Computed values

Calculations on tetragonal KPb₂F₅ (I4/mmm) with r2SCAN+rVV10 (remark: without LO-TO splitting) yield a highest optical phonon frequency at Γ of 391 cm⁻¹.

Calculations on rhombohedral HfCoNiSi₃ (R3m) (+1% biaxial strain parallel to (0001)) with r2SCAN yield a cell length a of 3.900 Å, a c-axis lattice parameter of 19.86 Å, a volumetric mass density of 7.240 g/cm^3, a ⟨dNN⟩ of 2.351 Å, a minimum first-shell distance around Co of 2.331 Å and a longest Co–X distance (X = first-shell neighbor) of 2.530 Å.

With PET-OMAD-S (machine-learned potential), we obtain for CsGeBiI6 (P312) a formation energy per atom of -0.81 eV per atom.

Calculations on HfFePtSi2 (I-4m2) with r2SCAN yield a V/N of 14.5 Å³ per atom.

Calculations on triclinic CH₇F₅N₆O₂S (P1̄) with CHGNet 0.3.0+D3(BJ) (machine-learned potential) (remark: doubtful: it relaxed to a cell whose proportions differ from the given one's by over 8%; without LO-TO splitting) yield a highest optical phonon frequency at Γ of 3551 cm⁻¹.

With PBEsol, we obtain for rhombohedral SrZnC₂O₆ (R3̄) (remark: without LO-TO splitting) a highest optical phonon frequency at Γ of 1403 cm⁻¹.

With r2SCAN, we obtain for CsKTl2Pb2 (P4mm) a theoretical bandgap energy of 0.00 eV.

With PBEsol, we obtain for tetragonal ScHfBi (I4/mmm) a V/N of 23.2 Å³ per atom.